Calculations on a neutral Ir vacancy (site 2 of 2) in TiIrO4 (Pmmm) (24-atom cell, from the pure elements) with PBE yield an E_f of 3.55 eV.